Compound  Space group  System  Theory  Remark  Result
SrSbS4  P-1  (001) biaxial strain, ε_∥ = +3%, ε_⊥ = 0  HSE06  -  calculated energy band gap 1.9 eV
FeCo5Al4  P4/mmm  -  mBEEF  -  calculated energy band gap 0.0 eV
Y2Co2In  Immm  -  BEEF-vdW  -  density of states N(E) averaged over approximately E_F ± 0.2 eV 0.781 states/eV per atom; DOS spin polarization near E_F -0.44 %; max. atomic spin moment m_s 0.564 μ_B
Pb3Ge2Sn  I-4m2  -  OFR2  -  density of states N(E) averaged over approximately E_F ± 0.2 eV 0.233 states/eV per atom
HgAl4P4Te  R3m  -  PBEsol  -  formation energy per atom -0.4 eV atom⁻¹
Zr3CN2  P-6m2  -  LDA  doubtful: it includes the strain energy of another functional's geometry  formation energy per atom -1.7 eV atom⁻¹
Au9CuAg2  Cmmm  at 4 GPa  HSE06  -  volume per atom 17 Å³/atom
PdRu  P-3m1  -  MS-PBEl  -  volume per atom 14 Å³/atom
Ag2TeCl6  R-3  +1% (11-20) biaxial strain  HSE06+BSE  -  binding energy E_bind of the lowest momentum-direct exciton 0.883 eV; E_X (lowest bright state) 2.686 eV; refractive index at λ = 589 nm from the Bethe–Salpeter equation 2.369
GaSeBr7  Pc  +2% strain along the [100] axis, no transverse cell relaxation  HSE06+D3(BJ)  -  calculated energy band gap 3.2 eV
ScPdNiGa  F-43m  -  PBEsol  -  density of states N(E) averaged over approximately E_F ± 0.2 eV 0.546 states/eV per atom; avg. Fermi velocity v_F 5.397 10⁵ m/s; G_H 37.70 GPa; Hill-averaged Young's modulus 104.2 GPa; elastic tensor component C11 173.3 GPa; elastic tensor component C12 132.9 GPa
Cd3SiO  Imma  -  PBEsol  -  calculated energy band gap 0.0 eV
MgGa2GeO6  R3  on the lattice of MgGa2SnO6  r2SCAN0  -  calculated E_g (direct) 5.431 eV; median photon energy hν for optical transitions 12.57 eV
Mn6AlGa  P-4m2  on the lattice of V6AlGa  PBEsol+DMFT  -  largest lasting magnetic moment of any d shell in the paramagnetic regime 2.735 μ_B; highest instantaneous on-site magnetic moment of the d electrons 3.163 μ_B
K2TiFCl4  P4/mmm  -  r2SCAN  -  net magnetization 0.1 μ_B/atom
cubic double perovskite Sr2CrTaO6  -  spins antiparallel between neighbouring (111) planes  HSE06  -  max. atomic spin moment m_s 2.801 μ_B
SnGeTe3  P-31m  -  optB88-vdW  -  formation energy per atom -0.2 eV atom⁻¹
ScRu2Sb2  I4/mmm  -  OFR2  -  volume per atom 20 Å³/atom
PbMn2F6  P-31m  FM  LDA+U  -  max. atomic spin moment m_s 4.533 μ_B
Ga4AlAs5  I-4  +1% biaxial strain in the (001) plane  GFN1-xTB (tight binding)  -  volume per atom 24 Å³/atom
Mn3Se4  Fd-3m  -  r2SCAN  not the ground state  density 5.085 g/cm3; average nearest-neighbor distance 2.528 angstrom; a-axis lattice constant 10.79 angstrom; mean first-shell distance at the Mn site 2.580 angstrom
SnCu3O4  Pc  -  BEEF-vdW  doubtful: it includes the strain energy of another functional's geometry  ΔE relative to the I-42m configuration 21.14 meV atom⁻¹
Zr4Pd5In  P4/mmm  -  HISS  -  calculated energy band gap 0.0 eV
Ba2ScBiPb2O9  Cmmm  -  HSE06  -  calculated E_g (direct) 2.132 eV; median photon energy hν for optical transitions 6.636 eV